[r2SCAN meta-GGA] Ca2HfO4 (space group Pbca, no. 61): largest phonon frequency in the Brillouin zone = 758 cm⁻¹, mean vibrational frequency = 316 cm⁻¹, Debye temperature θ_D from the average phonon frequency = 606 K, widest gap in the phonon density of states = 53 cm⁻¹, E_ZPE = 58.7 meV atom⁻¹, gravimetric heat capacity at constant volume (298 K) = 0.437 J g⁻¹ K⁻¹
[r2SCAN meta-GGA] Sr3Mg2Cu2As4 (space group P-3m1, no. 164): largest phonon frequency in the Brillouin zone = 326 cm⁻¹, highest Γ-point LO phonon wavenumber = 302 cm⁻¹, mean vibrational frequency = 153 cm⁻¹, Debye temperature θ_D from the average phonon frequency = 293 K, widest gap in the phonon density of states = 17 cm⁻¹, E_ZPE = 28.4 meV atom⁻¹
[r2SCAN+rVV10] GaS (space group R-3m): largest phonon frequency in the Brillouin zone = 379 cm⁻¹, mean vibrational frequency = 222 cm⁻¹, Debye temperature θ_D from the average phonon frequency = 426 K, widest gap in the phonon density of states = 53 cm⁻¹, E_ZPE = 41.3 meV atom⁻¹, gravimetric heat capacity at constant volume (298 K) = 0.438 J g⁻¹ K⁻¹; vs observed: GaS (hexagonal, P63/mmc): Debye temperature = 215 K
[r2SCAN+U] La2NiTiO6 (space group R-3, no. 148) (remark: has imaginary modes): largest phonon frequency in the Brillouin zone = 729 cm⁻¹
[r2SCAN+rVV10] Ba2Bi3 (space group Immm, no. 71): largest phonon frequency in the Brillouin zone = 110 cm⁻¹, mean vibrational frequency = 65 cm⁻¹, Debye temperature θ_D from the average phonon frequency = 126 K, widest gap in the phonon density of states = 0 cm⁻¹, E_ZPE = 12.2 meV atom⁻¹, gravimetric heat capacity at constant volume (298 K) = 0.137 J g⁻¹ K⁻¹
[r2SCAN+rVV10] Cs2Pt3S4 (space group Fmmm): largest phonon frequency in the Brillouin zone = 392 cm⁻¹, mean vibrational frequency = 174 cm⁻¹, Debye temperature θ_D from the average phonon frequency = 334 K, widest gap in the phonon density of states = 67 cm⁻¹, E_ZPE = 32.4 meV atom⁻¹, gravimetric heat capacity at constant volume (298 K) = 0.212 J g⁻¹ K⁻¹
[r2SCAN+rVV10] NaCl-type lutetium monobismuthide: largest phonon frequency in the Brillouin zone = 129 cm⁻¹, mean vibrational frequency = 90 cm⁻¹, Debye temperature θ_D from the average phonon frequency = 172 K, widest gap in the phonon density of states = 0 cm⁻¹, E_ZPE = 16.7 meV atom⁻¹, gravimetric heat capacity at constant volume (298 K) = 0.128 J g⁻¹ K⁻¹
[r2SCAN meta-GGA] MgScGaO4 (space group Imma, no. 74): largest phonon frequency in the Brillouin zone = 742 cm⁻¹, highest Γ-point LO phonon wavenumber = 742 cm⁻¹, mean vibrational frequency = 389 cm⁻¹, Debye temperature θ_D from the average phonon frequency = 746 K, widest gap in the phonon density of states = 0 cm⁻¹, E_ZPE = 72.3 meV atom⁻¹
[r2SCAN meta-GGA] MgZn2WO6 (space group R3): largest phonon frequency in the Brillouin zone = 847 cm⁻¹, highest Γ-point LO phonon wavenumber = 847 cm⁻¹, mean vibrational frequency = 356 cm⁻¹, Debye temperature θ_D from the average phonon frequency = 683 K, widest gap in the phonon density of states = 43 cm⁻¹, E_ZPE = 66.3 meV atom⁻¹
[r2SCAN meta-GGA] Zr3AlN (space group Cmcm, no. 63): largest phonon frequency in the Brillouin zone = 507 cm⁻¹, mean vibrational frequency = 253 cm⁻¹, Debye temperature θ_D from the average phonon frequency = 485 K, widest gap in the phonon density of states = 114 cm⁻¹, E_ZPE = 47.0 meV atom⁻¹, gravimetric heat capacity at constant volume (298 K) = 0.344 J g⁻¹ K⁻¹
[r2SCAN meta-GGA] NaZnHP2O7 (space group P-1): largest phonon frequency in the Brillouin zone = 2330 cm⁻¹, highest Γ-point LO phonon wavenumber = 2330 cm⁻¹, mean vibrational frequency = 559 cm⁻¹, Debye temperature θ_D from the average phonon frequency = 1073 K, widest gap in the phonon density of states = 769 cm⁻¹, E_ZPE = 104.0 meV atom⁻¹
[r2SCAN+rVV10] Sr3In2As4 (space group Pnnm): largest phonon frequency in the Brillouin zone = 227 cm⁻¹, highest Γ-point LO phonon wavenumber = 227 cm⁻¹, mean vibrational frequency = 127 cm⁻¹, Debye temperature θ_D from the average phonon frequency = 244 K, widest gap in the phonon density of states = 0 cm⁻¹, E_ZPE = 23.6 meV atom⁻¹
[r2SCAN meta-GGA] Ti2AlC (space group R3m, no. 160): largest phonon frequency in the Brillouin zone = 687 cm⁻¹, mean vibrational frequency = 351 cm⁻¹, Debye temperature θ_D from the average phonon frequency = 673 K, widest gap in the phonon density of states = 175 cm⁻¹, E_ZPE = 65.2 meV atom⁻¹, gravimetric heat capacity at constant volume (298 K) = 0.576 J g⁻¹ K⁻¹; vs observed: Ti2AlC (211 MAX phase, P63/mmc): Debye temperature = 732 K (from elastic constants)
[r2SCAN meta-GGA] Cu2In2TeS3 (space group C2): largest phonon frequency in the Brillouin zone = 322 cm⁻¹, highest Γ-point LO phonon wavenumber = 322 cm⁻¹, mean vibrational frequency = 167 cm⁻¹, Debye temperature θ_D from the average phonon frequency = 321 K, widest gap in the phonon density of states = 55 cm⁻¹, E_ZPE = 31.1 meV atom⁻¹
[r2SCAN meta-GGA] Ca2MgP2 (space group Cmc21): largest phonon frequency in the Brillouin zone = 407 cm⁻¹, highest Γ-point LO phonon wavenumber = 407 cm⁻¹, mean vibrational frequency = 213 cm⁻¹, Debye temperature θ_D from the average phonon frequency = 409 K, widest gap in the phonon density of states = 0 cm⁻¹, E_ZPE = 39.6 meV atom⁻¹
[r2SCAN meta-GGA] BaGaGeH (space group P3m1, no. 156): largest phonon frequency in the Brillouin zone = 1305 cm⁻¹, highest Γ-point LO phonon wavenumber = 1287 cm⁻¹, mean vibrational frequency = 347 cm⁻¹, Debye temperature θ_D from the average phonon frequency = 665 K, widest gap in the phonon density of states = 623 cm⁻¹, E_ZPE = 64.5 meV atom⁻¹